Simulation summary

crystal	symmetry	theory	remark	excess enthalpy over a mechanical mixture of Pm3̄n Nb₃Au and Pm3̄n Zr₃Au [meV per atom]
Zr₅NbAu₂	P4̄m2	revTPSS	doubtful: it includes the strain energy of another functional's geometry	-9.832
Zr₃Nb₃Au₂	R32	revTPSS	doubtful: it includes the strain energy of another functional's geometry	-30.63